Compound & Symmetry & Case & Functional & Result \\
\hline
monoclinic Au₂P₃ & C2/m & Cu substitutional on Au (2-fold site), sublattice concentration 1/12 & PBE & a-axis length 5.922 angstrom; b lattice parameter 14.66 angstrom; cell length c 4.736 angstrom; avg. dopant–NN distance (2 neighbors) 2.284 angstrom; change in average atomic volume -1.348 % \\
monoclinic TiNb₅W₂C₄ & Pm & - & r²SCAN & D(E) averaged from about 0.4 eV below to about 0.4 eV above EF 0.382 states/eV per atom \\
Mg₂Ge₃O₈ & - & (100)-oriented film, approximately 10 Å thick, indexed in the ordered unit cell, with Sn on the outermost Mg sites & PBEsol & mean nearest-neighbor separation 1.910 angstrom; thickness d from the bottommost to the topmost atom 9.352 angstrom; substituent–host nearest-neighbor distance in the film 2.105 angstrom \\
rhombohedral ScTaC₂ & R-3m & (11-20) slab, film thickness 9.6 Å & PBE & mean nearest-neighbor separation 2.143 angstrom; film thickness (nucleus to nucleus) 7.944 angstrom; shortest interatomic contact 2.052 angstrom \\